Simulation summary

low-density a-InGaZnO<sub>4</sub> (ρ = 4.75 g/cm³), O atom (neighbours Zn at 2.01 Å (which has 4 O), Ga at 2.02 Å (3 O), In at 2.21 Å (5 O), In at 2.21 Å (4 O); 2.51 Å from the defect) at an O vacancy (charge 0; the missing O was bonded to 2 In and 1 Ga; nearest metals Ga at 1.4 Å, In at 1.7 Å, In at 2.3 Å, Ga at 3.3 Å and Zn at 3.8 Å)
functional: r²SCAN
remark: such values missed their lab check; a learned potential made the glass
¹⁷O C_Q: 2.72 MHz
quadrupole asymmetry parameter η: 0.71

low quartz (silica), defect pair of substitutional phosphorus on the silicon site and substitutional germanium on the silicon site, charge 0, spin 1/2, about C1 symmetry, nucleus: Si with 4 O at 1.60 to 1.62 Å, 3.15 Å from the atom with the most spin
functional: HSE06
remark: this charge is never the stable one
spin-up minus spin-down electron count in the atom's Voronoi cell: 0.005 electrons
s-projected spin magnetization within the atom's PAW sphere: 0.002 electrons
site-projected net spin of p character (PAW sphere): 0.002 electrons
integrated d spin density inside the atomic PAW sphere: 0.001 electrons